Calculated properties

Calculations on monoclinic PrSbO$_4$ [P2$_1$/c] with r2SCAN yield a mass density of 6.68 g/cm3 and an energy above the convex hull of competing phases of -54 meV/atom.

Calculations on A15 Mo3Os [Pm-3n] with PBEsol yield a mass density of 13.15 g/cm3, an energy above the convex hull of competing phases of 27 meV/atom and a N(E$_F$) of 0.93 per eV per atom. Measurements on it find a density of 13.1 g/cm³ (approximate).

Calculations on tetragonal CrHf$_7$Zr$_8$O$_{32}$ [I$\bar{4}$2m] with PBE0 yield a mass density of 8.03 g/cm3 and an energy above the convex hull of competing phases of 57 meV/atom.

Calculations on orthorhombic Dy$_2$ThSi$_4$ [Immm] with r2SCAN yield a mass density of 7.56 g/cm3, an energy above the convex hull of competing phases of -19 meV/atom and a N(E$_F$) of 0.37 per eV per atom.

With PBEsol, we obtain for Y8As4S3 [C2/m] a mass density of 5.24 g/cm3, an energy above the convex hull of competing phases of 20 meV/atom and a N(E$_F$) of 0.42 per eV per atom.

With r2SCAN, we obtain for La2NiP [P21/m] a mass density of 6.44 g/cm3, an energy above the convex hull of competing phases of 106 meV/atom, an E$_{coh}$ per atom of 4.91 eV atom⁻¹ and a N(E$_F$) of 0.75 per eV per atom.

With r2SCAN, we obtain for orthorhombic Hf$_3$Co [Cmcm] a mass density of 12.93 g/cm3, an energy above the convex hull of competing phases of 50 meV/atom, an E$_{coh}$ per atom of 6.16 eV atom⁻¹ and a N(E$_F$) of 0.97 per eV per atom.

With r2SCAN, we obtain for cubic Ta$_3$Re [Fm$\bar{3}$m] a mass density of 17.90 g/cm3, an energy above the convex hull of competing phases of 59 meV/atom, an E$_{coh}$ per atom of 8.10 eV atom⁻¹ and a N(E$_F$) of 0.74 per eV per atom.

Calculations on Sb2OSe2 [C2/m] with r²SCAN+rVV10 yield a mass density of 5.80 g/cm3, an energy above the convex hull of competing phases of 6 meV/atom and an E$_{coh}$ per atom of 3.44 eV atom⁻¹.

With r2SCAN, we obtain for orthorhombic MnFeB$_2$ [Amm2] a mass density of 6.62 g/cm3, an energy above the convex hull of competing phases of -13 meV/atom, an E$_{coh}$ per atom of 5.46 eV atom⁻¹ and a N(E$_F$) of 0.35 per eV per atom.

With r2SCAN, we obtain for hexagonal Bi$_2$Ge$_3$O$_9$ [P6$_3$/m] a mass density of 6.16 g/cm3, an energy above the convex hull of competing phases of 21 meV/atom and an E$_{coh}$ per atom of 4.63 eV atom⁻¹.

Calculations on MgNb2O6 [P42/mnm] (no spin) with r²SCAN+rVV10 yield a mass density of 4.99 g/cm3 and an E$_{coh}$ per atom of 6.61 eV atom⁻¹. Measurements on MgNb2O6 (magnocolumbite, Pbcn) find a density of 4.99 g/cm³.